Simulation summary

1. clean Mo(110), tetrakis(dimethylamido)molybdenum adsorbed on a full inhibitor layer of acetylacetone (enol) (bound by Hacac → C5H7O2* + ½ H2; 3.3 per nm²), 1.54 nm² supercell: r2SCAN+rVV10 (remark: not checked against measurements) molecular adsorption energy (negative if bound) -0.73 eV
2. low quartz (SiO<sub>2</sub>), nearest-neighbor C<sub>Si</sub>–Sn<sub>Si</sub> pair, charge state 0, C1 symmetry: r2SCAN (remark: the structure may be metastable in r2SCAN) mean distance from C to 4 O neighbours (for the defect's C) 1.393 Å, net spin moment 0 μB
3. the reaction OH* → H* + O* on W(110): rev-vdW-DF2 (remark: not checked against measurements) reaction energy (each species adsorbed separately) -1.28 eV
4. Si(100)-(2×1), with one H on each dimer atom, band of the Si-H stretch of SiH bonded to three Si (one mode per cell) at the reacting site before the step Si-H* + Hf(NEtMe)4 → Si-NEtMe* + HfH(NEtMe)3, 1.2 nm² cell: r2SCAN+rVV10 mean length of the stretching bonds 1.493 Å, Cartesian force constant between the bond's two atoms (along the bond) 16.1 eV/Å²